DFT results

tantalum trialuminide (TaAl₃) in I4/mmm, No. 139 (D0_22, uniaxial-stress compression along [100], lateral stresses relaxed to zero) was studied in DFT-r2SCAN, where its bond distance r_Ta–Al (bond stretched most by the load, compressive strain 10%) equals 2.963 Å, its bond distance r_Ta–Al (bond stretched most by the load, compressive strain 11%) equals 2.980 Å, its bond distance r_Ta–Al (bond stretched most by the load, compressive strain 11.6%) equals 2.989 Å, its bond distance r_Ta–Al (bond stretched most by the load, compressive strain 12%) equals 2.997 Å, its bond distance r_Ta–Al (bond stretched most by the load, compressive strain 12.5%) equals 3.007 Å and its bond distance r_Ta–Al (bond stretched most by the load, compressive strain 13%) equals 3.017 Å.